Calculated properties

compound & symmetry & theory & mean atomic volume [Å3/atom] \\
\hline
orthorhombic Mg2In2I3BrCl2 & Fmmm & TPSSh & 31.7 \\